1. low-density amorphous InGaZnO4 (5.53 g/cm³), O atom (bonded to 3 In and 1 Ga; 3.15 Å from the defect) at an O vacancy holding two H (charge +2; as one H on metal and a hydroxyl; the missing O was bonded to 2 In and 1 Zn; nearest metals In at 2.1 Å, In at 2.1 Å, Zn at 2.6 Å, Zn at 3.6 Å and Zn at 3.6 Å): LAK on r2SCAN geometries (remark: such values missed their lab check; a learned potential made the glass) ¹⁷O QCC (C_Q) -2.49 MHz